Within HISS, a neutral vacancy on the La sublattice (V(La)) in lanthanum nickel silver silicide (LaNiAgSi2) (space group P4/nmm) (30-atom supercell) is found to have an average DOS within approximately ±0.4 eV of the Fermi level of 0.315 states/eV per atom.
Within r2SCAN, Cu substituting for Ag in HfCo4Ag (space group F-43m) (1 in 4) is found to have a substitution energy of -0.2 eV.
A neutral native Zr interstitial (Zr(i)) in At6VZr (space group P-31m) (24-atom supercell) was studied in r²SCAN+rVV10 (remark: doubtful), where its computed largest spacing between adjacent energy levels near the Fermi level equals 0.261 eV.
Co2Ni2Cu3 (space group R-3m) was studied in EAM (force field), where its lowest zone-centre optic mode frequency (negative when imaginary) equals 54.78 cm-1.